DFT results

Calculations on cubic Ba₄As₂S in Fd-3m, No. 227 with PBE0 yield an atomic volume of 44 Å3/atom.
Calculations on tetragonal SnGe₂SiSe₈ in P-4, No. 81 with DFT-LDA yield a formation enthalpy of -0.3 eV atom⁻¹.